{"compound": "HfNb2Mo3", "space_group": "Cmmm", "method": "r²SCAN", "calculated density [g cm⁻³]": 10.54, "avg. NN distance r_NN [Å]": 2.766, "unit-cell parameter a [Å]": 4.631, "b-axis length [Å]": 13.70, "lattice constant c [Å]": 3.238, "average Hf-site bond length (8 nearest neighbors) [Å]": 2.842}
{"compound": "Ti2Cu intermetallic", "space_group": "I4/mmm", "method": "r²SCAN", "calculated density [g cm⁻³]": 5.799, "avg. NN distance r_NN [Å]": 2.691, "unit-cell parameter a [Å]": 2.920, "lattice constant c [Å]": 10.70, "average Ti-site bond length (12 nearest neighbors) [Å]": 2.805, "measured": "a = 2.943 Å (MoSi2 type)"}
{"compound": "BaCsRbS4Th", "space_group": "P2/m", "method": "HSE", "calculated density [g cm⁻³]": 4.492, "avg. NN distance r_NN [Å]": 3.011, "unit-cell parameter a [Å]": 7.778, "b-axis length [Å]": 4.360, "lattice constant c [Å]": 8.180, "β (conventional cell) [deg]": 107.4}
{"compound": "Re3Sn intermetallic", "space_group": "Pm-3n", "method": "r²SCAN", "calculated density [g cm⁻³]": 17.58, "avg. NN distance r_NN [Å]": 2.594, "unit-cell parameter a [Å]": 5.039, "average Re-site bond length (14 nearest neighbors) [Å]": 2.928}
{"compound": "Au4BrI3S4", "space_group": "P1", "method": "r2SCAN+D3(BJ)", "calculated density [g cm⁻³]": 6.918, "avg. NN distance r_NN [Å]": 2.361, "unit-cell parameter a [Å]": 5.826, "b-axis length [Å]": 7.711, "lattice constant c [Å]": 7.771, "average Br nearest-neighbor distance [Å]": 2.486}
{"compound": "CdSbAs", "space_group": "P3m1", "method": "r²SCAN", "calculated density [g cm⁻³]": 6.852, "avg. NN distance r_NN [Å]": 2.836, "unit-cell parameter a [Å]": 3.987, "lattice constant c [Å]": 5.440, "average Cd-site bond length (6 nearest neighbors) [Å]": 3.001}
{"compound": "HfLiNi intermetallic", "space_group": "I4mm", "method": "r²SCAN", "calculated density [g cm⁻³]": 8.953, "avg. NN distance r_NN [Å]": 2.589, "unit-cell parameter a [Å]": 3.278, "lattice constant c [Å]": 8.427, "average Li-site bond length (10 nearest neighbors) [Å]": 2.752}
{"compound": "Al4AsPSb2", "space_group": "Amm2", "method": "r²SCAN", "calculated density [g cm⁻³]": 3.744, "avg. NN distance r_NN [Å]": 2.493, "unit-cell parameter a [Å]": 4.153, "b-axis length [Å]": 8.302, "lattice constant c [Å]": 11.77, "average distance from Al to its 4 nearest neighbors [Å]": 2.547}
{"compound": "C6MoNb2TaTi2", "space_group": "C2", "method": "r²SCAN", "calculated density [g cm⁻³]": 8.155, "avg. NN distance r_NN [Å]": 2.184, "unit-cell parameter a [Å]": 5.395, "b-axis length [Å]": 9.353, "lattice constant c [Å]": 5.396, "β (conventional cell) [deg]": 109.4}
{"compound": "Ag2CuIn intermetallic", "space_group": "I4/mmm", "method": "r²SCAN", "calculated density [g cm⁻³]": 9.692, "avg. NN distance r_NN [Å]": 2.852, "unit-cell parameter a [Å]": 4.033, "lattice constant c [Å]": 8.301, "average Ag-site bond length (12 nearest neighbors) [Å]": 2.880}
{"compound": "BaAu2Ni intermetallic", "space_group": "R-3m", "method": "r²SCAN", "calculated density [g cm⁻³]": 10.17, "avg. NN distance r_NN [Å]": 2.799, "unit-cell parameter a [Å]": 4.473, "lattice constant c [Å]": 16.67, "average Au-site bond length (6 nearest neighbors) [Å]": 2.708}
{"compound": "kesterite CdCu2GeS4", "method": "r²SCAN", "calculated density [g cm⁻³]": 4.606, "avg. NN distance r_NN [Å]": 2.305, "unit-cell parameter a [Å]": 5.401, "lattice constant c [Å]": 10.89, "average distance from S to its 4 nearest neighbors [Å]": 2.349, "measured": "CdCu2GeS4 (orthorhombic, Pmn21): density = 4.6 g/cm³ (calculated from X-ray cell)"}
{"compound": "SrGe2Br6", "space_group": "C2/m", "method": "r2SCAN+rVV10", "calculated density [g cm⁻³]": 4.146, "avg. NN distance r_NN [Å]": 2.824, "unit-cell parameter a [Å]": 17.20, "b-axis length [Å]": 4.174, "lattice constant c [Å]": 8.031, "β (conventional cell) [deg]": 98.24}
{"compound": "Sr6As3ICl2", "space_group": "C2/m", "method": "r²SCAN", "calculated density [g cm⁻³]": 3.961, "avg. NN distance r_NN [Å]": 3.108, "unit-cell parameter a [Å]": 7.887, "b-axis length [Å]": 13.66, "lattice constant c [Å]": 7.836, "β (conventional cell) [deg]": 109.6}
{"compound": "Bi2Sc2AlN5", "space_group": "R3m", "method": "r²SCAN", "calculated density [g cm⁻³]": 7.854, "avg. NN distance r_NN [Å]": 2.273, "unit-cell parameter a [Å]": 3.267, "lattice constant c [Å]": 41.51, "average Bi-site bond length (6 nearest neighbors) [Å]": 2.515}
{"compound": "indium gallium aluminum antimonide InGa2Al3Sb6", "space_group": "P3m1", "method": "r²SCAN", "calculated density [g cm⁻³]": 4.888, "avg. NN distance r_NN [Å]": 2.683, "unit-cell parameter a [Å]": 4.386, "lattice constant c [Å]": 21.73, "mean first-shell distance at the Sb site [Å]": 2.691}
{"compound": "BeGe2PSb3Zn", "space_group": "P1", "method": "r²SCAN", "calculated density [g cm⁻³]": 5.200, "avg. NN distance r_NN [Å]": 2.363, "unit-cell parameter a [Å]": 5.808, "b-axis length [Å]": 5.833, "lattice constant c [Å]": 7.091, "average Ge-site bond length (4 nearest neighbors) [Å]": 2.578}
{"compound": "Au4Sc", "space_group": "I4/m", "method": "r²SCAN", "calculated density [g cm⁻³]": 15.62, "avg. NN distance r_NN [Å]": 2.887, "unit-cell parameter a [Å]": 6.604, "lattice constant c [Å]": 4.061, "average Au-site bond length (12 nearest neighbors) [Å]": 2.928}
{"compound": "stannite Cu2S4SiZn", "space_group": "I-42m", "method": "r²SCAN", "calculated density [g cm⁻³]": 4.046, "avg. NN distance r_NN [Å]": 2.210, "unit-cell parameter a [Å]": 5.225, "lattice constant c [Å]": 10.48, "average Si-site bond length (4 nearest neighbors) [Å]": 2.152, "measured": "Cu2S4SiZn (α, orthorhombic): density = 3.94 g/cm³ (experimental density)"}
{"compound": "Cu2PtNi", "space_group": "Pmmm", "method": "GGA-PBEsol", "calculated density [g cm⁻³]": 13.03, "avg. NN distance r_NN [Å]": 2.496, "unit-cell parameter a [Å]": 2.645, "b-axis length [Å]": 3.545, "lattice constant c [Å]": 5.176, "average Cu-site bond length (12 nearest neighbors) [Å]": 2.581}
{"compound": "As4Si3", "space_group": "P63/m", "method": "r²SCAN", "calculated density [g cm⁻³]": 3.677, "avg. NN distance r_NN [Å]": 2.367, "unit-cell parameter a [Å]": 10.18, "lattice constant c [Å]": 3.865, "average As-site bond length (3 nearest neighbors) [Å]": 2.378}
{"compound": "silver vanadium oxide AgVO3", "space_group": "R-3c", "method": "GGA-PBEsol", "calculated density [g cm⁻³]": 6.642, "avg. NN distance r_NN [Å]": 1.973, "unit-cell parameter a [Å]": 5.233, "lattice constant c [Å]": 13.08, "average V-site bond length (6 nearest neighbors) [Å]": 1.887, "measured": "AgVO3 (orthorhombic): density = 5200 kg/m³"}
{"compound": "calcium zinc selenide Ca4ZnSe5", "space_group": "I-4m2", "method": "r²SCAN", "calculated density [g cm⁻³]": 3.181, "avg. NN distance r_NN [Å]": 2.739, "unit-cell parameter a [Å]": 4.443, "lattice constant c [Å]": 32.83, "average Ca-site bond length (4 nearest neighbors) [Å]": 2.823}
{"compound": "nickel germanide Ni7Ge", "space_group": "Fm-3m", "system": "+2.4% (001) biaxial strain", "method": "r²SCAN", "calculated density [g cm⁻³]": 9.109, "avg. NN distance r_NN [Å]": 2.478, "minimum first-shell coordination distance d_min of Ge [Å]": 2.478, "longest center-to-vertex distance in the Ge coordination polyhedron [Å]": 2.541, "strain component in the direction normal to (001) [%]": -2.802}
{"compound": "cesium gold oxide CsAuO2", "space_group": "Cmcm", "method": "r²SCAN", "calculated density [g cm⁻³]": 6.088, "avg. NN distance r_NN [Å]": 2.249, "unit-cell parameter a [Å]": 5.175, "b-axis length [Å]": 12.60, "lattice constant c [Å]": 6.054, "average distance from Cs to its 6 nearest neighbors [Å]": 3.115}
{"compound": "Al2AsPSi2", "space_group": "Cm", "method": "r²SCAN", "calculated density [g cm⁻³]": 2.809, "avg. NN distance r_NN [Å]": 2.367, "unit-cell parameter a [Å]": 20.45, "b-axis length [Å]": 3.911, "lattice constant c [Å]": 6.767, "β (conventional cell) [deg]": 109.3}
{"compound": "spinel Mg2O4Si", "system": "+2% (110) biaxial strain", "method": "r²SCAN", "calculated density [g cm⁻³]": 3.465, "avg. NN distance r_NN [Å]": 1.789, "minimum first-shell coordination distance d_min of Si [Å]": 1.672, "longest center-to-vertex distance in the Si coordination polyhedron [Å]": 1.676, "strain component in the direction normal to (110) [%]": -1.032, "measured": "unstrained Mg2O4Si (γ, Fd-3m): density = 3.549 g/cm³ (298 K)"}
{"compound": "Ge2MoNb3Si2", "space_group": "Pmm2", "method": "GGA-PBEsol", "calculated density [g cm⁻³]": 7.539, "avg. NN distance r_NN [Å]": 2.621, "unit-cell parameter a [Å]": 3.090, "b-axis length [Å]": 7.976, "lattice constant c [Å]": 5.148, "average Nb-site bond length (12 nearest neighbors) [Å]": 2.851}
{"compound": "RbLi2Sb", "space_group": "Amm2", "method": "GGA-PBEsol", "calculated density [g cm⁻³]": 3.020, "avg. NN distance r_NN [Å]": 2.831, "unit-cell parameter a [Å]": 6.240, "b-axis length [Å]": 4.745, "lattice constant c [Å]": 8.212, "average Rb-site bond length (2 nearest neighbors) [Å]": 3.120}
{"compound": "yttrium indium nitride YInN2", "space_group": "I-42d", "method": "r²SCAN", "calculated density [g cm⁻³]": 5.689, "avg. NN distance r_NN [Å]": 2.207, "unit-cell parameter a [Å]": 5.119, "lattice constant c [Å]": 10.33, "average In-site bond length (4 nearest neighbors) [Å]": 2.190}
{"compound": "sodium lithium tin oxide NaLi3Sn2O6", "space_group": "P1", "method": "r²SCAN", "calculated density [g cm⁻³]": 4.182, "avg. NN distance r_NN [Å]": 1.971, "unit-cell parameter a [Å]": 5.751, "b-axis length [Å]": 5.852, "lattice constant c [Å]": 5.952, "average distance from Na to its 5 nearest neighbors [Å]": 2.316}
{"compound": "zirconium titanium molybdenum silicide ZrTiMo2Si2", "space_group": "P4mm", "method": "r²SCAN", "calculated density [g cm⁻³]": 6.567, "avg. NN distance r_NN [Å]": 2.650, "unit-cell parameter a [Å]": 3.705, "lattice constant c [Å]": 7.130, "average Mo-site bond length (8 nearest neighbors) [Å]": 2.635}